First-principles data

PdAgBr6 [C2/m] by optB88-vdW -> average volume per atom 27.2 Å³ per atom
Ti2GaN MAX phase, +1.5% [0001] uniaxial strain by r2SCAN+D3(BJ) -> average volume per atom 12.8 Å³ per atom
Ca2IrGaO6 [C2/m], biaxial ε∥ = +0.75%, (010) plane by GGA-PBEsol -> average volume per atom 11.3 Å³ per atom
Zr8Fe3Pt [C222] by MACE-MPA-0 (machine-learned potential) -> average volume per atom 19.3 Å³ per atom